Computed values

PW6B95-D3(BJ)//ωB97X-D3(BJ) gives the gas-phase abstraction Ti(CH3)2Cp2 + NH2 → Ti(CH2)(CH3)Cp2 + NH3 (remark: the same calculation in ωB97M-V missed its lab check on activation energies) a Δ‡H at 298 K (doublet PES, referenced to separated reactants) of 7.1 kJ/mol.
r2SCAN-D4//ωB97X-D3(BJ) predicts that the exchange reaction TaBr₅(g) + GeH₄(g) → TaHBr₄(g) + GeH₃Br(g) (remark: not checked against measurements) has an activation enthalpy at 298 K relative to the separated reactants on the singlet surface of 83.7 kJ/mol.
ωB97M-V//ωB97X-D3(BJ) gives the gas-phase protolysis Ni(CH2CHCH2)Cp + CH3C(O)OH → Ni(CH2CHCH2)(CH3C(O)O) + CpH (remark: this method missed its lab check on activation energies; part of the path wasn't followed, so the barrier may be higher) an activation enthalpy at 298 K relative to the separated reactants on the singlet surface of 62.1 kJ/mol.
r2SCAN-D4//ωB97X-D3(BJ) predicts that the gas-phase abstraction Al(CH3CH(CH3)O)(CH3)2 + Cl → Al(CH3CH(CH3)O)(CH2)(CH3) + HCl (remark: the same calculation in ωB97M-V missed its lab check on activation energies; the saddle lies below the separated products) has a Δ‡H at 298 K (doublet PES, referenced to separated reactants) of -62.3 kJ/mol.